When cobalt substituting for boron in cubic boron nitride (-1 charge state, S = 3/2, nearly tetrahedral (Td) symmetry) is calculated with DD-PBE0 on HSE06 geometries, the total boron spin population is 0.11 electrons, the total cobalt spin population is 2.39 electrons and the total nitrogen spin population is 0.50 electrons.